First-principles data

PET-OMat-S+D3(BJ) (machine-learned potential) gives wurtzite boron monophosphide [P6_3mc, No. 186] (biaxially strained by +2% in the (0001) plane, cell otherwise fixed) an energy relative to the unstrained cell of 12.74 meV/atom and a mean in-plane stress, positive in tension of 8.589 GPa. PBEsol predicts that CdPb3SSe3 [R3m, No. 160] (-2% equibiaxial strain in (0001)) has an energy relative to the unstrained cell of 5.521 meV/atom and a mean in-plane stress, positive in tension of -1.673 GPa. PET-OMat-S (machine-learned potential) gives a two-dimensional crystal of H2CdO2 (biaxial in-plane strain ε = +2%) an energy relative to the unstrained cell of 3.302 meV/atom and a mean in-plane stress, positive in tension of 1.183 N/m. PET-OMAD-S (machine-learned potential) gives Al2Zr4CN [P-3m1, No. 164] (+1.2% equibiaxial strain in (0001)) an energy relative to the unstrained cell of 3.712 meV/atom and a mean in-plane stress, positive in tension of 2.985 GPa. PBE gives a two-dimensional crystal of molybdenum(IV) telluride (MoTe2) (biaxial in-plane strain ε = +1.2%) an energy relative to the unstrained cell of 2.936 meV/atom and a mean in-plane stress, positive in tension of 1.174 N/m. MACE-MPA-0 (machine-learned potential) predicts that Cu2AsCl [P3m1] (+2% biaxial strain in the (0001) plane, other dimensions held) has an energy relative to the unstrained cell of 4.272 meV/atom and a mean in-plane stress, positive in tension of 1.839 GPa. LDA predicts that Ni2PtRuGe4 [Pm, No. 6] (-0.75% equibiaxial strain in (010)) (remark: doubtful) has an energy relative to the unstrained cell of 0.870 meV/atom. Stillinger-Weber (force field) predicts that a two-dimensional crystal of Mo2WS4TeSe (biaxial in-plane strain ε = -3%) has an energy relative to the unstrained cell of 22.98 meV/atom and a mean in-plane stress, positive in tension of -4.381 N/m. PET-OMAD-S (machine-learned potential) predicts that ordered AlP0.5As0.25Sb0.25 [Cm, No. 8] (uniaxially strained by +3% along [010], zero transverse strain) has an energy relative to the unstrained cell of 7.078 meV/atom and a uniaxial stress, positive in tension of 3.277 GPa. vdW-DF2 gives CuPt-ordered GaP0.5As0.5 (+1.5% equibiaxial strain in (11-20)) an energy relative to the unstrained cell of 3.696 meV/atom and a mean in-plane stress, positive in tension of 1.705 GPa. rev-vdW-DF2 gives MoSeTe [P-6m2, No. 187] (+2.25% equibiaxial strain in (0001)) an energy relative to the unstrained cell of 12.04 meV/atom and a mean in-plane stress, positive in tension of 3.681 GPa. SevenNet-l3i5 (machine-learned potential) gives ordered Cd0.8Hg0.2Te [Imm2, No. 44] (uniaxial strain ε = +1% along [100]) an energy relative to the unstrained cell of 0.371 meV/atom and a uniaxial stress, positive in tension of 0.325 GPa. CHGNet 0.3.0 (machine-learned potential) predicts that PbSb2O6-type strontium metaantimonate [P-31m, No. 162] (+1.5% equibiaxial strain in (0001)) has an energy relative to the unstrained cell of 4.083 meV/atom and a mean in-plane stress, positive in tension of 2.804 GPa. PET-OMat-S+D3(BJ) (machine-learned potential) predicts that Al6GaPAs6 [Imm2, No. 44] (applied [010]–[100] shear of +4.5%) has an energy relative to the unstrained cell of 4.007 meV/atom and a shear stress of 1.248 GPa. PBE gives a two-dimensional crystal of gallium monosulfide (GaS) (biaxial in-plane strain ε = +4.5%) an energy relative to the unstrained cell of 31.12 meV/atom and a mean in-plane stress, positive in tension of 3.676 N/m. LDA gives WMoS2Te2 [P-6m2] (+1.6% biaxial strain in the (10-10) plane) an energy relative to the unstrained cell of 3.287 meV/atom and a mean in-plane stress, positive in tension of 1.803 GPa. PET-MAD-S 1.6+D3(BJ) (machine-learned potential) predicts that CuAu-ordered Al0.5Ga0.5N (-1% equibiaxial strain in (001)) has an energy relative to the unstrained cell of 1.873 meV/atom and a mean in-plane stress, positive in tension of -2.895 GPa. Stillinger-Weber (force field) predicts that ordered CdS0.5Se0.375Te0.125 [Pm, No. 6] (uniaxially strained by +2% along [001], zero transverse strain) has an energy relative to the unstrained cell of 3.443 meV/atom and a uniaxial stress, positive in tension of 2.034 GPa. SevenNet-l3i5 (machine-learned potential) predicts that Ni4CoRu3 [P2/m, No. 10] (applied [001]–[010] shear of +2.25%) has an energy relative to the unstrained cell of 1.099 meV/atom and a shear stress of 1.306 GPa. GFN1-xTB (tight binding) predicts that ordered In0.5Ga1.5O3 [Cm, No. 8] (+3% equibiaxial strain in (010)) has an energy relative to the unstrained cell of 14.31 meV/atom and a mean in-plane stress, positive in tension of 6.123 GPa. PW91 predicts that α-quartz silicon(IV) oxide (-2.4% equibiaxial strain in (0001)) has an energy relative to the unstrained cell of 3.366 meV/atom and a mean in-plane stress, positive in tension of -2.017 GPa. rev-vdW-DF2 gives ordered Sn0.4Ge0.6Te [C2/m, No. 12] (+1.5% equibiaxial strain in (001)) an energy relative to the unstrained cell of 3.890 meV/atom and a mean in-plane stress, positive in tension of 1.343 GPa. PBE gives In4Ga2PAs5 [C2] (+1.5% biaxial strain in the (001) plane, other dimensions held) an energy relative to the unstrained cell of 4.438 meV/atom and a mean in-plane stress, positive in tension of 1.677 GPa. PET-OMAD-S (machine-learned potential) predicts that GeSi2N4 [Cc, No. 9] (-2% equibiaxial strain in (001)) has an energy relative to the unstrained cell of 13.01 meV/atom and a mean in-plane stress, positive in tension of -10.43 GPa. SevenNet-l3i5 (machine-learned potential) gives CeRbOSe [Pmm2, No. 25] (+1.2% equibiaxial strain in (001)) an energy relative to the unstrained cell of 1.598 meV/atom and a mean in-plane stress, positive in tension of 0.639 GPa. PBE predicts that ordered Ga1.5Al0.5O3 [Cm, No. 8] (uniaxially strained by +1.5% along [001], zero transverse strain) has an energy relative to the unstrained cell of 2.149 meV/atom and a uniaxial stress, positive in tension of 4.607 GPa. PBE+D3(BJ) predicts that TiHf2Se4Te2 [P3m1, No. 156] (+1.6% equibiaxial strain in (0001)) has an energy relative to the unstrained cell of 3.817 meV/atom and a mean in-plane stress, positive in tension of 1.610 GPa. PET-OMat-S (machine-learned potential) predicts that Pd4LaGd [F-43m, No. 216] (biaxially strained by +2% in the (001) plane, cell otherwise fixed) has an energy relative to the unstrained cell of 10.82 meV/atom and a mean in-plane stress, positive in tension of 4.091 GPa. r2SCAN+D3(BJ)-ATM gives wurtzite zinc monoxide [P6_3mc, No. 186] (uniaxial strain ε = -0.8% along [1-100]) an energy relative to the unstrained cell of 0.272 meV/atom and a uniaxial stress, positive in tension of -0.920 GPa. GFN1-xTB (tight binding) gives ordered Ga0.75Al0.25P0.5As0.5 [Amm2, No. 38] (uniaxial strain ε = +2.4% along [010]) an energy relative to the unstrained cell of 3.412 meV/atom and a uniaxial stress, positive in tension of 1.997 GPa. PET-OMat-S (machine-learned potential) predicts that ordered Si1.5Ge0.5C [Imm2, No. 44] (-1.5% equibiaxial strain in (001)) has an energy relative to the unstrained cell of 5.022 meV/atom and a mean in-plane stress, positive in tension of -4.003 GPa. MACE-MPA-0 (machine-learned potential) predicts that MnCrB8 [C2/m, No. 12] (uniaxial strain ε = +2.4% along [100]) has an energy relative to the unstrained cell of 6.515 meV/atom and a uniaxial stress, positive in tension of 11.57 GPa.